First-principles data

With PET-MAD-S 1.6 (machine-learned potential), we obtain for KC4N3 [P-1] a volume of 18.1 Å^3/atom.